DFT results

| crystal | symmetry | system | method | band gap in PBE-1/2 on F 2p [eV] |
|---|---|---|---|---|
| cubic rubidium silicofluoride | Fm-3m | shells: F 2p | PBE-1/2 on F 2p | 11.15 |